formula	space group	system	measured	theory	remark	result
BiSbTe3	P2/m	-	BiSbTe3 (R-3m): hole mass 0.14 m_e (single crystal, cyclotron mass, p-type metallic sample, Shubnikov-de Haas oscillations)	r2SCAN+D4	doubtful: the gap is so narrow that the bands may be inverted	reciprocal of the direction-averaged inverse hole effective mass 0.035 m_0
B3P2Sb	P3m1	neutral phosphorus vacancy (site 1 of 2), 24-atom supercell, referenced to the pure elements	-	PBE+D3(BJ)	doubtful: it includes the strain energy of another functional's geometry	E_form 4.57 eV
CsCl-type ZrRu	-	tungsten on the zirconium site, substituted fraction x = 1/16	-	r2SCAN+rVV10	doubtful	substitution energy E_sub 2.34 eV
GaAlN2	Pmn21	-	-	DFT (PBEsol)	-	ΔHf -1.07 eV/atom